Calculated properties

Formula & Symmetry & Functional & Bulk elastic modulus [GPa] \\
\hline
SnCu2P2 & P-3m1 & SevenNet-0 (machine-learned potential) & 109 \\
W5Ti2 & R-3m & MACE-MPA-0 (machine-learned potential) & 267 \\
RuCo3Ni & Cmcm & SevenNet-l3i5 (machine-learned potential) & 234 \\
TaNbPd12Zn2 & I4/mmm & PBEsol & 202 \\
Sc5YS6 & C2/m & PBEsol & 108 \\
HgTl2Br4 & C2/m & PBEsol & 14 \\
CuAg5 & Amm2 & PET-MAD-S 1.6 (machine-learned potential) & 92 \\
NiPt3Co2 & P-3m1 & EAM (force field) & 223 \\
CdMgBa2 & P4/mmm & HSE06 & 17 \\
GaAlInP2As & C2 & PET-OMAD-S (machine-learned potential) & 70 \\
MgCd2ZnO4 & Cmmm & BLYP+D3 & 107 \\
GaAl3Ir2Zr2 & Cm & SevenNet-l3i5 (machine-learned potential) & 140 \\